NaAg3HfTe4 (P-43m) was studied in MS2, where its calculated band gap equals 1.7 eV.
Cu3 Ga1 Sn4 Sr2 (P-4m2) was studied in PET-MAD-S 1.6 (machine-learned potential), where its E_form equals -0.4 eV atom⁻¹.